Calculated properties

F at the Σ17 (410)[001] symmetric tilt grain boundary in fcc Cu, substituting on the most open Cu site, one solute atom per 0.79 nm²; DFT (r2SCAN) (remark: this method missed its lab check); E_seg relative to a substitutional site in bulk Cu (negative if bound) -0.57 eV
interfacial Ge in the Cu(111)/Ta-TaN(0001) coincidence interface (Ta-terminated TaN, WC structure type), 1 solute per 0.66 nm², 4:3 surface unit cell match, twist angle 30°, TaN strain -0.6% and -0.6%; RPBE (remark: not checked against measurements; an idealized interface, with no sites tried inside the TaN); segregation energy at the most stable site, relative to a substitutional site in bulk Cu (negative = favorable segregation) -0.40 eV
As-doped Cu(111)/bcc Ta(110) coincidence interface, solute on the most open Cu site, interfacial coverage 1 atom / 0.78 nm², surface cells matched 14:10, rotation 10.2°, Ta strained 3.1% and -2.7%; DFT (r2SCAN) (remark: not checked against measurements; an idealized interface, with no sites tried inside the Ta); E_seg relative to a substitutional site in bulk Cu (negative if bound) -0.63 eV
platinum at the coincidence-lattice interface of copper (111) with the oxygen-terminated (0001) face of α-quartz SiO2, 1 solute per 0.66 nm², 4:1 surface unit cell match, twist angle 0°, SiO2 strain 2.8% and 2.8%; RPBE (remark: not checked against measurements; an idealized interface, with no sites tried inside the SiO2); segregation energy at the most stable site, relative to a substitutional site in bulk Cu (negative = favorable segregation) 0.05 eV
Cr at the coincidence interface of Cu(111) with N-terminated TiN(111), substituting on the most open Cu site, one solute atom per 0.66 nm², matched at 4:3 surface cells, rotated by 30°, TiN strained by -2.4% and -2.4%; DFT (r2SCAN) (remark: not checked against measurements; an idealized interface, with no sites tried inside the TiN; the two sides sheared, so it depends on the coverage); E_seg relative to a substitutional site in bulk Cu (negative if bound) -0.02 eV
Pd at the coincidence interface of Cu(111) with Al-terminated wurtzite AlN(0001), one solute atom per 0.72 nm², matched at 13:9 surface cells, rotated by 13.9°, AlN strained by -2.2% and -2.2%; DFT (PBEsol) (remark: not checked against measurements; an idealized interface, with no sites tried inside the AlN); segregation energy at the most stable site, relative to a substitutional site in bulk Cu (negative = favorable segregation) -0.39 eV
Ta at the coincidence interface of Cu(111) with two sheets of graphene, substitution on the most compressed Cu site at one solute atom per 0.66 nm², 12:13 surface-cell supercell, twisted 16.1°, graphene strained by -1.5% and -1.5%; r²SCAN+rVV10 (remark: not checked against measurements; an idealized interface, with no sites tried inside the graphene); E_seg relative to a substitutional site in bulk Cu (negative if bound) 0.00 eV
Si at the coherently matched interface of an h-BN bilayer with Cu(111), most open Cu site, solute density 1/0.66 nm⁻², coincidence cell 1:1, twist 0°, ε(BN) = 0.7%, 0.7%; r²SCAN+rVV10 (remark: not checked against measurements; an idealized interface, with no sites tried inside the BN); E_seg relative to a substitutional site in bulk Cu (negative if bound) -0.41 eV